Calculations on a single rhenium atom on the (111) face of iridium with r2SCAN+rVV10 yield a shortest interatomic distance to Ir at the top of the lowest hopping barrier of 2.31 Å, an adatom z coordinate at the saddle point of the easiest hop, with the clean surface's topmost atom at z = 0 of 1.82 Å, a net Bader charge at the saddle point of the lowest-energy hopping path of 0.45 e and an abs(m_s) of the adatom from Hirshfeld partitioning, saddle point of the lowest-barrier hop of 1.72 μB.